Calculated properties

When wurtzite AlN with Mg on 8.33% of the cation sites and Hf on 8.33% of the cation sites ((0001) film at -2% biaxial strain, one quasi-random Al40Mg4Hf4N48 cell) is calculated with r²SCAN+rVV10 (remark: this method missed its lab check), the ε<sub>∞</sub> perpendicular to c is 4.46 and the out-of-plane optical dielectric constant (parallel to c) is 4.74.
When wurtzite AlN with Ga on 16.7% of the cation sites (stress-free, one quasi-random Al40Ga8N48 cell) is calculated with r²SCAN+rVV10 (remark: this method missed its lab check), the ε<sub>∞</sub> perpendicular to c is 4.37 and the out-of-plane optical dielectric constant (parallel to c) is 4.55.